Q: What does r2SCAN+rVV10 give for C2H2F3KO4S [P2_1/c]?
A: The hole effective mass along the c axis is 6.7 mₑ and the b-axis hole effective mass is 32 mₑ.

Q: What does r2SCAN+rVV10 give for Hg1 K2 S4 Si1 [C2]?
A: The hole effective mass mh* at 5° from [100] is 1.1 mₑ, the b-axis hole effective mass is 1.4 mₑ and the hole eff. mass (5° from ab-plane normal) is 3.1 mₑ.

Task: estimate the r2SCAN+rVV10 result for KCdPuTe3 [Cmcm].
Answer: hole effective mass along the c axis 0.35 mₑ, effective mass of holes in the a direction 0.79 mₑ and b-axis hole effective mass 1.4 mₑ

Task: estimate the r²SCAN result for Rb3LiOsO4 [C2/c].
Answer: b-axis hole effective mass 22 mₑ and hole effective mass along the c axis 43 mₑ

Task: estimate the r²SCAN result for La1 O2 Rb1 [P6_3/mmc].
Answer: in-plane (ab) hole effective mass 2.2 mₑ and hole effective mass along the c axis 3.6 mₑ

Q: What does r2SCAN+rVV10 give for C20H6F12O12S4 [P-1]?
A: The effective mass of holes in the a direction is 3.7 mₑ.

Q: What does r²SCAN give for Ba4Ru3O10 [Cmce]?
A: The hole effective mass along the c axis is 2.4 mₑ and the effective mass of holes in the a direction is 31 mₑ.

Q: What does r2SCAN+U give for In1 Mo1 O4 [P-3m1]?
A: The in-plane (ab) hole effective mass is 10 mₑ and the hole effective mass along the c axis is 1.5 mₑ.

Task: estimate the r²SCAN result for Ag1 O1 Rb1 [I4/mmm].
Answer: hole effective mass along the c axis 1.6 mₑ

Task: estimate the r²SCAN result for Ge2 Pd1 Pt1 Ti2 [Pm].
Answer: hole effective mass mh* at 10° from [100] 1.2 mₑ, b-axis hole effective mass 1.2 mₑ and hole eff. mass (10° from ab-plane normal) 1.2 mₑ

Q: What does r2SCAN+rVV10 give for Au1 Ba1 La1 S2 Te1 [Cmcm]?
A: The effective mass of holes in the a direction is 0.26 mₑ, the hole effective mass along the c axis is 1.4 mₑ and the b-axis hole effective mass is 11 mₑ.

Q: What does r²SCAN give for H5 Mn1 Rb3 [I4/mcm]?
A: The in-plane (ab) hole effective mass is 1.7 mₑ and the hole effective mass along the c axis is 1.4 mₑ.

Q: What does r2SCAN+rVV10 give for K1 S1 Se1 Sm1 [R3m]?
A: The in-plane (ab) hole effective mass is 0.59 mₑ and the hole effective mass along the c axis is 3.3 mₑ.

Q: What does r²SCAN give for Ca2ScOsO6 [P21/c]?
A: The b-axis hole effective mass is 2.0 mₑ, the hole effective mass mh* at 3° from [100] is 2.3 mₑ and the hole eff. mass (3° from ab-plane normal) is 20 mₑ.

Task: estimate the r²SCAN result for Al2 Ru3 Si3 [P-1].
Answer: hole effective mass mh* at 19° to the [1−10] axis 0.10 mₑ, effective hole mass along a direction tilted 11° from the c axis 0.33 mₑ and hole effective mass at 15° from the normal to the bc plane 0.56 mₑ

Task: estimate the r²SCAN result for YN [P63/mmc].
Answer: in-plane (ab) hole effective mass 1.1 mₑ and hole effective mass along the c axis 0.18 mₑ

Task: estimate the r2SCAN+rVV10 result for C15H10ClNO2 [P-1].
Answer: hole effective mass at 6° from the normal to the bc plane 4.5 mₑ, hole effective mass mh* at 19° to the [01−1] axis 6.6 mₑ and hole effective mass mh* at 9° to the [011] axis 16 mₑ

Task: estimate the r2SCAN+U result for Mn2 O6 Ti1 [P-31m].
Answer: in-plane (ab) hole effective mass 3.2 mₑ and hole effective mass along the c axis 1.2 mₑ

Task: estimate the r2SCAN+rVV10 result for Cl3 Cu1 Fr1 [C2/c].
Answer: hole effective mass mh* at 23° to the [10−1] axis 2.4 mₑ and hole effective mass mh* at 12° to the [101] axis 10 mₑ

Task: estimate the r2SCAN+rVV10 result for C10H12CdN2O8S2 [P2_1/c].
Answer: effective mass of holes in the a direction 2.9 mₑ, b-axis hole effective mass 6.4 mₑ and mh* (⊥ ab plane) 23 mₑ

Task: estimate the r2SCAN+rVV10 result for Rb4Au2AsP [Amm2].
Answer: b-axis hole effective mass 1.7 mₑ, hole effective mass along the c axis 1.8 mₑ and effective mass of holes in the a direction 2.7 mₑ

Task: estimate the r2SCAN+rVV10 result for Rb2LaPmSe4 [P2/m].
Answer: effective mass of holes in the a direction 0.66 mₑ, b-axis hole effective mass 0.68 mₑ and mh* (⊥ ab plane) 3.3 mₑ

Q: What does r²SCAN give for Li3Sc3SiS8 [R-3m]?
A: The in-plane (ab) hole effective mass is 0.49 mₑ and the hole effective mass along the c axis is 5.6 mₑ.

Q: What does r²SCAN give for Ba1 H9 Mg2 Rb3 [P-3m1]?
A: The in-plane (ab) hole effective mass is 0.86 mₑ and the hole effective mass along the c axis is 1.0 mₑ.